First-principles data

When tetragonal RuPtGa₃ in I4mm is calculated with r2SCAN, the net magnetic moment μ is 0.00 Bohr magnetons per atom.
When tetragonal Mg₂MnN₂ in I4/mmm is calculated with r2SCAN+rVV10, the net magnetic moment μ is 0.00 Bohr magnetons per atom.
We ran HSE06 on K2CuSb in Cmcm and found that its net magnetic moment μ is 0.00 Bohr magnetons per atom.
When trigonal Zr₅PbB₈Bi in P3m1 is calculated with r2SCAN+rVV10, the volume is 13.8 Å^3/atom.
We ran DD-RSH-CAM with spin-orbit coupling on triclinic Cs₄Li₄Cu₂Ga₂Se₅S₃ in P1 and found that its calculated band-gap energy is 4.05 eV.
We ran r2SCAN on rhombohedral FeCo₃Si₄ in R3 and found that its bulk modulus B is 222 GPa.
When Ba4Ta6O19 in I23 is calculated with r2SCANh, the calculated band-gap energy is 3.25 eV.
When tetragonal CuGaGe₂N₄ in I4̄ is calculated with DD-RSH-CAM with spin-orbit coupling, the calculated lowest direct band-to-band transition energy minus band gap in DD-RSH-CAM is 0.04 eV.